Calculated properties

Q: What does LAK + Landauer transport give for F at the Σ27 (115)[1-10] symmetric tilt grain boundary in fcc Cu (substituting for Cu, 1.0 solute atoms per nm²) (remark: the same calculation in r2SCAN missed its lab check on pure metals' clean boundaries; may depend on the cell's size; may not be converged; the boundary changed form in its last relaxation)?
A: The specific resistance added to the clean boundary's is 0.087 fΩ m², the specific resistance is 0.211 fΩ m², the mean electron reflection probability is 19.2 % and the Landauer conductance per area is 0.9103 ×10¹⁵ S/m².